α-In2Se3-structured Ga2S3 single layer, -4% in-plane biaxial strain, relaxed starting from a polar phase, metal coordination number 4 in the lower sublayer and 6 in the upper by r²SCAN+rVV10 (remark: not checked against measurements) → shortest Ga-S distance (Ga with 4 neighbors) 2.18 Å, longest Ga-S distance (Ga with 4 neighbors) 2.28 Å, shortest Ga-S distance (Ga with 6 neighbors) 2.32 Å, longest Ga-S distance (Ga with 6 neighbors) 2.53 Å